With DFT (LDA), we obtain for ZrSnPtS6 (space group P3m1) (+1% biaxial strain in the (0001) plane, other dimensions held) an electron effective mass of 0.56 m0. With DFT (r2SCAN), we obtain for monoclinic In2Rb2As2O (space group C2/m) a formation energy from the elements of -0.93 eV/atom.